DFT results

At the r2SCAN+rVV10 level, olivine-type SnMg₂Se₄ shows an energy of formation of -1.02 eV/atom.

According to RPBE, In₂AuPd (#225) (remark: on (111)) has a potential of zero charge in RPBE of -0.38 V and a double layer's capacitance in RPBE of 16.1 μF/cm².

According to r2SCAN meta-GGA, Ta₂Si (ditantalum silicide) (#62) has a shear modulus of 123 GPa and a Young's modulus of 312 GPa.

According to r2SCAN0, Sc₁₅Mg₈SbO₃₂ (#166) has a net moment of 0.00 μB/atom.

According to the study of a defect (r2SCAN, against HSE06's band edges), interstitial O in BaSr3Ti4O12 (I4mm) has a defect's formation energy in mid-gap, under the growth that favours it of 2.82 eV and an interstitial's formation energy in mid-gap, from its element of 1.72 eV.

At the r2SCAN meta-GGA level, Y₂SeS (#160) shows a shear modulus of 54 GPa and a Young's modulus of 135 GPa.

At the r2SCAN meta-GGA level, IrZnCa₂O₆ (#14) shows a largest atomic moment of 1.13 μB, a magnetisation of 0.00 T and a lead of parallel spins over the best other order of -31 meV per magnetic atom.

According to r2SCAN meta-GGA, the Nb₂Ge (210) surface (#62) has an adsorption energy of F by r2SCAN of -2.086 eV.

At the r2SCAN meta-GGA level, the Mg₄Sb₂O₉ (0001) surface (#165) shows an ionization energy of 6.00 eV.

At the GW (G₀W₀@r2SCAN) level, dolomite-type SrSn(BO3)2 (R-3) (start: r²SCAN) shows a theoretical band gap of 6.93 eV.

As measured, ZrO2 (monoclinic, P21/c) has a cohesive energy of 7.63 eV per atom (atomization enthalpy at 298 K, thermochemical cycle). As measured, ZrO2 (phase not stated) has a density of 6.1 g/cm³ (structural zirconia ceramic). At the r2SCAN meta-GGA level, anatase-type zirconia (#141) shows a density of 4.75 g/cm³, an energy above competing phases of 48 meV/atom and a cohesive energy of 7.48 eV/atom.

At the r2SCAN meta-GGA level, Ir₃Ni (#139) (no spin) shows a density of 19.72 g/cm³, a cohesive energy of 6.49 eV/atom and a states at Fermi level of 1.269 per eV per atom.

At the RPBE level, WIn₆O₁₂ (#148) (compare: mixture) shows a band gap in RPBE of 1.67 eV.

At the DD-RSH-CAM with spin-orbit coupling level, Cd₂SrP₂ (#164) shows a theoretical excess of the least direct gap over the band gap by DD-RSH-CAM of 0.00 eV.

According to r2SCAN, against HSE06's band edges, cobalt replacing gallium (CoGa) in zincblende gallium arsenide (#216) has a defect's acceptor level, above the valence-band top of 0.19 eV and a defect's deepest level, from the nearer band edge of 0.19 eV.

At the r2SCAN meta-GGA level, MoAl₁₆Ga₈In₇O₄₈ (#5) shows an energy of formation of -2.52 eV/atom.